| formula | system | functional | remark | energy of the transition state less that on the clean surface, both relative to the gas [eV] |
|---|---|---|---|---|
| reaction Ru(chd)(CO)3* + O* → Ru(CO)3* + cyclo[CH(O)CH2CH2CHCHCH]* on Ru(0001) precovered with 7.5 O per nm² | 1.59 nm² cell, chd: 1,3-cyclohexadiene | optB88-vdW//rev-vdW-DF2 | the same calculation in rev-vdW-DF2 missed its lab check on clean surfaces' barriers; the barrier may be too high, as the path starts above the reactants' lowest state; only an estimate, as no saddle converged; the clean surface's cell may differ in width; the clean surface's value is doubtful | 2.61 |
| reaction Mo(C6H6)2* → Mo(cyclo[CCHCHCHCHCH])(C6H6)* + H* on Mo(110) precovered with 9.1 NH per nm² | cell cross-section 1.75 nm^2 | r²SCAN+rVV10//rev-vdW-DF2 | the same calculation in rev-vdW-DF2 missed its lab check on clean surfaces' barriers; the barrier may be too high, as the path starts above the reactants' lowest state; the layer rearranges into a higher form than its reference, and a lower one may exist | 0.88 |